Simulation summary

The Si vacancy at the 90° Shockley partial in Si [Fd-3m] (Burgers vector 1/6⟨112⟩, line along ⟨110⟩, glide plane (111), core structure: glide set, with the double-period reconstruction, one defect per 15.4 Å of line) was studied in r2SCAN (remark: this method missed its lab check), where its segregation energy to the dislocation for charge state 0, sign chosen so that positive means attraction equals 2.02 eV. Within HSE06-D3(BJ)//r2SCAN+rVV10 with a ωB97M-V cluster correction, the etch step (*O)SnF3 + HCl(g) → *OH + SnClF3(g) (HCl breaking the last Sn-O back bond; once the site has reacted with 2 HF; Sn in place of the reacting Si atom; the site also has a dative bond to *OH) on (101)-oriented α-cristobalite SiO₂ with 4.9 single surface silanol groups per square nanometer (1.63 nm² cell) (remark: r2SCAN+rVV10 missed its lab check on barriers; the products lie above the transition state; the saddle covers only part of the step) is found to have an activation energy Ea with respect to the adsorbed reactant state of 0.89 eV, a barrier height relative to the separated reactants of 0.52 eV and a largest forward energy span between any two states of the reaction profile, including desorption of 1.16 eV. CHCHCHC* dissociation to CCHCHC* + H* on the NiAl(110) surface exposing both Al and Ni was studied in harmonic transition-state theory on r2SCAN+rVV10//rev-vdW-DF2 (remark: the same calculation in rev-vdW-DF2 missed its lab check on barriers), where its log10 of the rate constant of the forward reaction in s⁻¹ at 200 °C equals 6.5, its log10 of the rate constant of the forward reaction in s⁻¹ at 300 °C equals 7.7, its log10 of the rate constant of the forward reaction in s⁻¹ at 400 °C equals 8.6 and its common logarithm of the rate constant of the back reaction in s⁻¹ per site, at 300 °C and unit coverages equals 8.1. the gas-phase reaction GaBr3(NMe3) → GaBr3 + NMe3 was studied in PBE0-D3(BJ), where its r(Ga-N), leaving ligand, reactant geometry equals 2.073 angstrom, its total Wiberg-Mayer bond order to the dissociating ligand equals 0.45, its reciprocal of the compliance constant of the bond that breaks equals 123 N/m, its Bader fragment charge of the leaving ligand before dissociation equals 0.17 e and its unrelaxed electronic dissociation energy equals 200 kJ/mol. aqueous-phase [Fe(CH₂O₂)(OH)(H₂O)₄]2+ (octahedral, sextet, ligand bound by 1 carboxyl O, protonated at carboxyl O; ligand, in any protonation state: formate) was studied in B3LYP-D4/C-PCM with no outer waters, where its O–H bond length for the most positively charged H equals 0.973 angstrom, its zero-point vibrational energy (ZPVE) equals 384.5 kJ/mol and its number of atoms coordinated to Fe equals 6. The oxygen vacancy in rhombohedral LAO [#167] (in its lowest form at each charge) was studied in HSE06 (remark: not checked against measurements), where its (+1/+2) charge transition level above the VBM equals 3.52 eV. hexafluoroacetylacetone (enol) adsorbed on amorphous InGaZnO4 with 6.9 OH per nm² (coverage 0.86 per nm², intact) was studied in HSE06-D3//r2SCAN+rVV10 (remark: not checked against measurements; one small patch, and a learned potential made the glass; the surface is metastable, as it has a lower form; at best metastable, as a reacted form is lower in r2SCAN+rVV10; a bond of the surface opens), where its E_ads (negative for stable adsorption) equals -1.24 eV. Li on Zn's site in wurtzite ZnO [P63mc] (charge -1, no free-carrier scattering, 1e20 defects/cm³, averaged over directions) was studied in r2SCAN + T-matrix and Boltzmann transport (remark: this method missed its lab check on dopants that give free carriers; the defect's scattering is probably a little low), where its kL (T = 200 K) equals 61.6 W/(m K), its kL (T = 400 K) equals 28.4 W/(m K) and its kL (T = 600 K) equals 17.9 W/(m K). Within a collision-limit estimate on ωB97M-V//PBE0-D3(BJ), the gas-phase reaction MgCp(OH) → MgCp + OH (remark: not checked against measurements) is found to have an upper-limit estimate of log10(k∞ / s⁻¹) at T = 200 °C of -34.3, an upper-limit estimate of log10(k∞ / s⁻¹) at T = 300 °C of -25.5 and an upper-limit estimate of log10(k∞ / s⁻¹) at T = 400 °C of -19.3. Within scalar-relativistic Hartree-Fock, an isolated pair of neutral Fe and W atoms (lowest electronic state found, head-on collision, by centre-of-mass energy) (remark: not checked against measurements) is found to have a closest-approach distance at 300 eV of 0.844 angstrom, a closest-approach distance at 1000 eV of 0.639 angstrom and a closest-approach distance at 3000 eV of 0.4629 angstrom. Within LDA, TiO₂ in the rutile structure with Ti partially replaced by Y and Ta (1 and 1, respectively, in 16 formula units) (lowest arrangement found, stress-free, space group Cm, the ideal rutile cell's axes a ≤ b, single domain at 0 K and fixed strain) (remark: the same calculation in r2SCAN+rVV10 missed its lab check; the rutile cell can't hold a distortion that may lower it; a very soft mode makes the permittivity uncertain along one axis; functionals disagree on how polar it is; the cell is polar, so this may be a frozen ferroelectric's response; undoped rutile TiO2 comes out much too soft) is found to have a lowest eigenvalue of ε(0) of 215, a second-largest principal static dielectric constant of 640 and a static dielectric constant κ along the highest-permittivity principal axis of 1170. scission of surface-bound CCHCHCHCCHCHC into surface-bound CHCHCHC and CCHCHC on Rh(111) predosed with I to 3.0 atoms/nm² (1.01 nm² cell) was studied in harmonic transition-state theory on RPBE//rev-vdW-DF2, where its log10 of the rate constant of the forward reaction in s⁻¹ at 200 °C equals 4.3, its log10 of the rate constant of the forward reaction in s⁻¹ at 300 °C equals 6.0, its log10 of the rate constant of the forward reaction in s⁻¹ at 400 °C equals 7.2 and its common logarithm of the rate constant of the back reaction in s⁻¹ per site, at 300 °C and unit coverages equals 1.3. Within r2SCAN+rVV10, single Bi atom on freestanding 1T-HfSe₂ monolayer with two Se vacancies at nearest sites on opposite faces (at the transition state for passing through) (remark: the spin state depends on the k-mesh) is found to have a Hirshfeld spin moment of Bi of 0.00 μ_B and a total spin magnetic moment of 1 μ_B. the bond scission of adsorbed CH₃CH that gives CH₂CH* and H* on molybdenum (321) was studied in harmonic transition-state theory on optB88-vdW//rev-vdW-DF2 (remark: the same calculation in rev-vdW-DF2 missed its lab check on barriers), where its log10 of the rate constant of the forward reaction in s⁻¹ at 200 °C equals 12.2, its log10 of the rate constant of the forward reaction in s⁻¹ at 300 °C equals 12.4, its log10 of the rate constant of the forward reaction in s⁻¹ at 400 °C equals 12.5 and its common logarithm of the rate constant of the back reaction in s⁻¹ per site, at 300 °C and unit coverages equals 5.0. Within LDA on r2SCAN+rVV10 geometries, a wurtzite Al₀.₆₇Sc₀.₃₃N(0001) film sandwiched between two Al(111) electrodes under short-circuit boundary conditions (8 cation planes thick, ordered alloy with zigzag chains of the rarer cation, fcc Al strained to fit the film, abrupt single-domain model) (remark: the same calculation in HSE06 missed its lab check; an electrode reconstructed) is found to have a Schottky barrier for electrons ΦBn (P away from the contact) of 0.69 eV, an electron barrier height for polarization directed toward the interface of 0.81 eV, a hole SBH at the interface on the tail side of the polarization vector of 2.13 eV and a p-type SBH (polarization into the interface) of 2.01 eV. Within HISS, substitutional aluminum (Al_Ga) with additional fluorine near the a-Al₂O₃/a-InGaZnO₄ heterointerface (2.2 Å into the amorphous InGaZnO4 from interface 1) (remark: one site in one model; includes a wider rearrangement of the stack; an unsure charge correction; not checked against measurements) is found to have a passivation reaction energy at the midgap Fermi level of amorphous InGaZnO₄, chemical potential set by F₂ molecules (negative if exothermic) of -1.57 eV and a passivation reaction energy with HF as source and 1/2 H₂ as by-product, EF at mid-gap of amorphous InGaZnO₄ (negative if exothermic) of 1.47 eV.